Compound & Method & Remark & Thermodynamic threshold energy at 0 K [eV] \\
\hline
formation of the HfI$_{2}$⁺/O⁻ ion pair in electron collisions with free HfOI$_{2}$ molecules & CCSD(T)//ωB97X-D3(BJ) & not checked against measurements & 13.38 \\